First-principles data

Q: What does HSE06 give for Y4CuO7 in C2/m?
A: The formation energy is -3.11 eV/atom.

Task: estimate the LDA result for Li6MoO6 in R-3 (remark: doubtful: it includes the strain energy of another functional's geometry).
Answer: formation energy -2.38 eV/atom